Crystal  Symmetry  Case  Method  Remark  Surface formation energy [J m⁻²]
tetragonal Y2IrSi2 (100)  P4/mbm  9.7 Å thin film  HSE06  doubtful: it includes the strain energy of another functional's geometry  1.7